| Crystal | Space group | System | experiment | Functional | Remark | Result |
|---|---|---|---|---|---|---|
| Ni2Fe | P2/m | - | - | optPBE-vdW | - | density of states within about 0.2 eV of the Fermi level 0.912 states/eV per atom; spin polarisation near the Fermi level -62.46 %; largest spin moment on one atom 2.571 μB |
| Ni3MnHf2 | R-3m, rhombohedral | up-up-down-down spin configuration | - | PBEsol | - | calculated band gap 0.00 eV |
| Al5Ga2P4As3 | R3m, rhombohedral | - | - | PET-MAD-S 1.6 (machine-learned potential) | - | shear modulus (Hill average) 44.04 GPa; Young's modulus (Hill average) 110.3 GPa; elastic constant C11 141.1 GPa; elastic constant C12 44.95 GPa; elastic constant C13 35.63 GPa; elastic constant C33 151.9 GPa |
| Sb2S3 | R-3c, rhombohedral | - | Sb2S3 (Pnma): smallest direct gap 1.72 eV (single crystal, optical absorption) | TM | - | calculated smallest direct gap 1.317 eV |
| SrMg2Cu2 | I4/mmm | - | - | r2SCAN | without LO-TO splitting | highest zone-center phonon 265 cm-1 |
| In3PAsSb | Pm, monoclinic | biaxially strained by +2% in the (001) plane, cell otherwise fixed | - | PBEsol | - | energy relative to the unstrained cell 8.820 meV/atom; mean in-plane stress, positive in tension 2.323 GPa |
| CdPb3S2Se2 | R-3m, rhombohedral | - | - | MACE-MPA-0 (machine-learned potential) | - | formation energy -0.53 eV/atom |
| HoTeH | P-6m2, hexagonal | - | - | PBEsol | not the ground state | formation energy -1.14 eV/atom |
| Hf4N3 | C2/m, monoclinic | (001)-plane biaxial strain: -2% | - | r2SCAN | - | volume 12.9 Å³/atom |
| Bi2S2Te | I4/mmm, tetragonal | - | - | r2SCAN | - | formation energy -0.18 eV/atom |
| GaRu2U2 | P4/mbm, tetragonal | - | - | PET-OMat-S (machine-learned potential) | - | bulk modulus 150 GPa |
| MnGe3S2Te2 | R-3m, rhombohedral | - | - | PBEsol | - | volume 21.6 Å³/atom |
| GdCoAl5 | P4/mmm | - | - | LDA+U | - | magnetic moment 1.01 μB/atom |
| C3H3BrN2S3 | P21/m | -1.5% biaxial strain in the (001) plane | - | r2SCAN+D3(BJ) | - | lattice constant a 6.923 Å; lattice constant b 6.701 Å; lattice constant c 8.346 Å; density 2.115 g/cm³; mean distance to the nearest neighbour 1.379 Å; shortest distance from S to its first shell of neighbours 1.635 Å |
| rhombohedral double perovskite TaBiBa2O6 | - | - | - | r2SCAN | - | onset of strong absorption (10 per μm) 3.600 eV; reflectance at 589 nm 16.68 %; refractive index at 589 nm 2.380; extinction coefficient at 589 nm 0.000; refractive index at 193 nm 1.876; extinction coefficient at 193 nm 1.509 |
| V2Ta5 | I4/mmm, tetragonal | - | - | PBEsol | - | volume 16.4 Å³/atom |
| Ga2InY2N5 | I4mm, tetragonal | - | - | r2SCAN | - | median energy of the optical transitions 5.482 eV |
| AsTe | Fm-3m, cubic | -0.5% strain applied along the [001] axis | - | HSE06 | - | volume 25.1 Å³/atom |
| C2H6Br5SeTa | Cmc21 | +0.8% biaxial strain in the (100) plane | - | rVV10 | doubtful | electron effective mass 3.94 m_e |
| GaAlIn2S4 | P1, triclinic | in the In2AlGaSe4 lattice | - | PBEsol | - | calculated smallest direct gap 1.365 eV |
| AgPAsN | C2, monoclinic | C2 chemical order, 36% hetero-pairs | - | r2SCAN | - | volume 18.2 Å³/atom |
| Sn3AuPd12 | P4/mmm, tetragonal | - | - | PBEsol | doubtful: two programs disagree under PBEsol | refractive index at 193 nm 1.429 |
| Al3ScS4F4 | P3m1, trigonal | - | - | HSE06+D3 | - | elastic constant C33 18.56 GPa; elastic constant C44 7.72 GPa; Poisson's ratio (Hill average) 0.293 |
| tetragonal perovskite HfSrO3 | - | - | - | PBEsol | - | electron effective mass 0.62 m_e |
| MnTiVSe4 | Cm | spins parallel | - | PBEsol | - | magnetic moment 0.53 μB/atom |
| Al3Ga2InAs6 | P3m1, trigonal | in the InGa2Al3P6 lattice | - | r2SCAN | - | shear modulus (Hill average) 40.44 GPa; Young's modulus (Hill average) 108.3 GPa; elastic constant C11 171.7 GPa; elastic constant C12 89.24 GPa; elastic constant C13 69.60 GPa |
| La2Au4Zn2AlGa | C222 | +1.8% shear strain between [100] and [010] | - | HSEsol | - | calculated band gap 0.00 eV |
| IrLi4O4 | I4/m, tetragonal | - | - | PBEsol | not the ground state | magnetic moment 0.33 μB/atom |
| C10H8Cl2F2N2Pt | P-1, triclinic | - | - | r2SCAN+D3(BJ) | - | lowest optical phonon at the zone centre (negative if imaginary) 58.08 cm⁻¹ |
| BiTaLi6O8 | Fmm2, orthorhombic | -1% strain applied along the [010] axis | - | PBEsol | - | volume 9.7 Å³/atom |
| Si2H2Cl4 | P21/c, monoclinic | pressurized to 3 GPa | - | HSE06+D3 | - | lowest optical phonon at the zone centre (negative if imaginary) 49.20 cm⁻¹ |
| W2SSe3 | P3m1 | - | - | HSE12 | - | calculated band gap 1.57 eV |